DFT results

Q: What does rev-vdW-DF2 with spin-orbit coupling give for an 8-layer stack of WS2 in AbA BcB CaC AbA BcB CaC AbA BcB stacking (sites lettered from the bottom, anions in capitals) (remark: not checked against measurements)?
A: The layer 6 character of the valence-band maximum (bottom layer = 1) is 29 %, the layer 7 character of the valence-band maximum (bottom layer = 1) is 44 %, the layer 8 character of the valence-band maximum (bottom layer = 1) is 16 %, the conduction band minimum at 0.53 of the way along Γ–K relative to the top vacuum level is -4.727 eV, the CBM weight on layer 1 from the bottom is 32 % and the CBM weight on layer 2 from the bottom is 38 %.